Calculated properties

orthorhombic cesium calcium iodide / r²SCAN+rVV10 / mean electron mass 0.83 electron masses
Ti2NiB2 (P4/mbm) / DFT-r2SCAN / permittivity at 633 nm (ε1) 13 / permittivity at 633 nm (ε2) 20
Y2Ni4Ga3 (Cmce) / DFT-r2SCAN / nearest neighbours (Ni–Ga) 2.43 Å / nearest neighbours (Y–Ni) 2.76 Å
NiVSe3 (Ama2) / r²SCAN+rVV10 / net moment 0.00 μB per atom
NiRh3Ga2 (P4/mmm) / DFT-r2SCAN / unscreened plasma energy of free electrons 4.23 eV / least unscreened plasma energy over polarisations 3.75 eV / lowest plasmon 19.24 eV / plasmonic quality −ε1/ε2 at 633 nm 0.03 / sunlight absorbed by an opaque piece 42 % / daylight through a 10 nm film 17 %
Ba2Au6AlSi (Immm) / DFT-r2SCAN / states at the Fermi level 0.30 per eV per atom
HfTi3In2C2 (P3m1) / DFT-r2SCAN / interband ε2 (0.5 eV) 23 / interband ε2 (0.75 eV) 30 / interband ε2 (1 eV) 27 / interband ε2 (1.25 eV) 18 / interband ε2 (1.5 eV) 22 / interband ε2 (2 eV) 21
CsClF6 (R-3m) / r²SCAN shifted to the HSE06 gap / onset of direct absorption at 1 per μm 4.54 eV / calculated onset above band gap 0.15 eV / onset of direct absorption at 10 per μm 4.54 eV / direct absorption at 589 nm 0.00 per μm / efficiency of an ideal solar cell 0.5 μm thick by direct absorption 0.0 %
Hf3As2 (Pnma) / DFT-r2SCAN / electrons per atom (filled shells, Hf 5d) 3.2 / band centre from the Fermi level (filled shells, Hf 5d) -2.69 eV / electrons per atom (filled shells, As 4s) 1.4 / band centre from the Fermi level (filled shells, As 4s) -12.26 eV / electrons per atom (filled shells, As 4p) 3.7 / band centre from the Fermi level (filled shells, As 4p) -4.35 eV
SnNb5Se8 (C2/m) / DFT-r2SCAN / wavelength (dip in reflectance) 450 nm / reflectance (dip in reflectance) 35 %
Cs3CuHg2Cl9 (P-3m1) / r²SCAN+rVV10 / sizes of spin moments (with spin-orbit coupling, Cu) 0.48 μB
TaVSb4 (Cm) / DFT-r2SCAN / states at the Fermi level 0.15 per eV per atom
Ba2CaSe3 (P-3m1) / r²SCAN+rVV10 / bulk modulus 44 GPa
LiBa3TaO6 (R-3c) / DFT-r2SCAN / quadrupole coupling size (Ba) 62.5 MHz / highest NQR line (Ba) 35.1 MHz / field gradient Vzz (Ta) -4.39 ×10²¹ V/m² / field gradient's asymmetry (Ta) 0.00 / quadrupole coupling size (Ta) 336 MHz / highest NQR line (Ta) 72.1 MHz
Ba8Pd3Ag (R-3m) / r²SCAN+rVV10 / elastic constant (C11) 26.9 GPa / elastic constant (C12) 11.1 GPa / elastic constant (C13) 9.1 GPa / elastic constant (C33) 14.5 GPa / elastic constant (C44) 5.6 GPa / elastic constant (C14) 1.4 GPa
K3NdSi2O7 (P63/mcm) / DFT-r2SCAN (remark: 4f levels left out) / energy above hull 0.0 meV/atom / density 3.33 g/cm³
Ti3BBi (Cmcm) / DFT-r2SCAN / nearest neighbours (Ti–B) 2.21 Å / nearest neighbours (Ti–Bi) 2.89 Å
Nd2MoTe4O14 (P-1) / DFT-r2SCAN / nearest neighbours (Mo–O) 1.75 Å / nearest neighbours (Te–O) 1.83 Å / nearest neighbours (Nd–O) 2.28 Å
BaHCl3 (P21/c) / r²SCAN+rVV10 / electron mass (at 19° from c) 0.49 m_e / electron mass (along b) 0.55 m_e / electron mass (at 19° from the normal to the bc plane) 0.57 m_e
MnCu4Zn5 (P4/mmm) / DFT-r2SCAN / bulk modulus 123 GPa
Cs2NaTlCl4 (P2/m) / DFT-HSE06 / calculated band gap 4.54 eV
MgCoRu2C (P4/mmm) / DFT-r2SCAN / mean Bader basin volume (Mg) 5.2 Å³ / mean Bader basin volume (Co) 12.3 Å³ / mean Bader basin volume (Ru) 18.3 Å³ / mean Bader basin volume (C) 7.8 Å³
FeSb(P2O7)2 (Pna21) / r²SCAN+U / sizes of spin moments (with spin-orbit coupling, Fe) 4.10 μB
Zr3Ni2IrZn3 (P-62m) / DFT-r2SCAN / interband ε2 (3 eV) 16 / interband ε2 (5 eV) 7.1
Dy5Pd2In4 (Pbam) / DFT-r2SCAN / states at the Fermi level 0.60 per eV per atom
FeCo2Pt (I4/mmm) / DFT-r2SCAN / sizes of spin moments (with spin-orbit coupling, Fe) 3.07 μB / sizes of spin moments (with spin-orbit coupling, Co) 2.04 μB / sizes of spin moments (with spin-orbit coupling, Pt) 0.42 μB / net spin moment (with spin-orbit coupling) 7.21 μB per formula unit
CsCaAlF6 (Imma) / DFT-r2SCAN / mean electron mass 0.53 electron masses
PBr5 (Pbcm) / r²SCAN+rVV10 / mean electron mass 0.99 electron masses
NdZnB5O10 (P21/c) / DFT-r2SCAN / electrons per atom (filled shells, O 2p) 4.9 / band centre from the valence band top (filled shells, O 2p) -3.04 eV
Fe3TiSn2(PO4)6 (R3) / r²SCAN+U / field gradient Vzz (Ti) 0.40 ×10²¹ V/m² / field gradient's asymmetry (Ti) 0.00 / quadrupole coupling size (Ti) 2.41 MHz / highest NQR line (Ti) 0.516 MHz
SrYS2 (R-3m) / DFT-r2SCAN / unscreened plasma energy of free electrons 4.51 eV / least unscreened plasma energy over polarisations 3.92 eV / lowest plasmon 2.17 eV / width of clear window above plasmon 1.79 eV / plasmonic quality −ε1/ε2 at 633 nm 1.1 / sunlight absorbed by an opaque piece 47 %
RbPuTiCl6 (C2/c) / DFT-HSE06 / calculated band gap 1.66 eV